First-principles data

amorphous SiO2 surface with an OH density of 4.1 nm⁻², reaction O-H* + MoO2Cl2 → O-MoO2Cl* + HCl at a full inhibitor layer of 2,2,6,6-tetramethyl-3,5-heptanedione (enol) (bound by Hthd + OH* → C11H19O2* + H2O; 1.4 per nm²), less one molecule per cell,, 1.45 nm² supercell by ωB97M-V//r2SCAN+rVV10 (remark: not checked against measurements; one patch of a glass that a learned potential made; the slab has a lower form) → transition-state energy (relative to the separated reactants) -0.31 eV, activation barrier (from the adsorbed state) 0.67 eV, reaction energy (from the separated reactants to the adsorbed products) -0.77 eV, reaction energy (from the separated reactants to the separated products) -0.37 eV